Computed values

r2SCAN+rVV10 + spin-orbit coupling predicts that isolated platinum adatom on an unsupported 2H-WSe2 monolayer (remark: such values missed their lab check) has a transition level ε(+1/0) measured from the VBM of -0.86 eV, a transition level ε(+1/0) measured down from the CBM of 2.27 eV, a (+1/0) charge transition level relative to the vacuum level of -5.95 eV, a transition level ε(0/-1) measured from the VBM of 1.58 eV, a transition level ε(0/-1) measured down from the CBM of -0.17 eV and a (0/-1) charge transition level relative to the vacuum level of -3.50 eV.

r²SCAN predicts that interstitial H in zinc-blende SiGe (F-43m) (an ordered alloy, in its lowest form at each charge) (remark: not checked against measurements) has a transition level ε(+1/-1) measured from the VBM of 0.29 eV, a shift per unit pressure of the (+1/-1) defect level measured from the valence band edge, E_T − E_V of -29 meV/GPa and a pressure coefficient of the (+1/-1) transition level relative to the conduction band, as depth below the CBM of 11 meV/GPa.

G0W0@r2SCAN + r2SCAN relaxation energies predicts that Pb incorporated on the Si sublattice in β-Si3N4 (remark: spin-orbit coupling matters here, and is left out; the host's gap may be too narrow; not converged with the cell's size; not checked against measurements) has a transition level ε(0/-2) measured from the VBM of 3.37 eV.

HSE gives As incorporated on the F sublattice in rhombohedral YOF (remark: a charge may not be stable; the host's gap may be too narrow) a transition level ε(+2/+1) measured from the VBM of 3.22 eV, a transition level ε(+2/+1) measured down from the CBM of 3.41 eV, a transition level ε(+1/0) measured from the VBM of 3.44 eV and a transition level ε(+1/0) measured down from the CBM of 3.19 eV.